Simulation summary

Task: estimate the DD-PBE0 on HSE06 geometries result for Cl on O's site next to Ga on Zr's site in monoclinic ZrO2 in P21/c (charge +1, spin 1/2, on the O site with 3 Zr at a mean 2.09 Å, about C1 symmetry, nucleus: Zr with 7 O at 2.05 to 2.30 Å, 2.05 Å from the atom with the most spin) (remark: this charge is never the stable one; the isotropic part lacks core polarization).
Answer: axial hyperfine parameter b of ⁹¹Zr (defined by A∥ = a + 2b) -0.62 MHz